DFT results

Q: What does r²SCAN give for ordered Ba₀.₅Sr₀.₅Sc₃TiOs₃Sb in P4mm?
A: The intrinsic resistivity at 300 K is 30.4 μΩ·cm.

Task: estimate the r²SCAN result for Zr₆Sc₂Mg₂C₃N₇ in Cmmm.
Answer: intrinsic resistivity at 300 K 35.6 μΩ·cm

Task: estimate the r²SCAN result for Zr3Ta2Ga3C in P63/mcm.
Answer: intrinsic resistivity at 300 K 77.5 μΩ·cm

Q: What does GGA-PBEsol give for Ti2CN in R-3m?
A: The intrinsic resistivity at 300 K is 11.8 μΩ·cm.

Task: estimate the GGA-PBEsol result for Lu7ScHf6N14 in R-3.
Answer: intrinsic resistivity at 300 K 10.9 μΩ·cm